DFT results

amorphous InGaZnO4, O atom (neighbours Zn at 2.02 Å (which has 4 O), Zn at 2.04 Å (4 O), In at 2.06 Å (5 O), In at 2.16 Å (6 O)), defect-free, quenched sample 4, 1 eV broadening, energy scale calibrated to ZnO's measured peak by r2SCAN with a full core hole (remark: such values missed their lab check; a learned potential made the glass) => oxygen K-edge photoabsorption onset (defined by σ reaching 0.25 Mb) 531.85 eV, intensity-weighted mean energy of the O K-edge absorption (528–548 eV) 538.61 eV, photon energy of the 1st of 3 absorption maxima at the oxygen K edge 535.1 eV, O K-edge absorption peak energy (2nd of 3 peaks) 538.0 eV, energy position of peak 3 of 3 in the O K-edge absorption spectrum 539.8 eV
α-cristobalite SiO2(101) with 4.9 single silanols per nm², reaction O-H* + SiMe3Cl → O-SiMe3* + HCl (first ligand exchange), 1.63 nm² cell by RPBE//r2SCAN+rVV10 (remark: r2SCAN+rVV10 missed its lab check on barriers) => Ea (relative to the adsorbed state) 1.27 eV, ΔE‡ measured from the infinitely separated reactants 1.38 eV, energy barrier of the reverse surface reaction, from adsorbed products 0.86 eV, overall activation energy, largest rise from any state to a later one, with desorption included 1.38 eV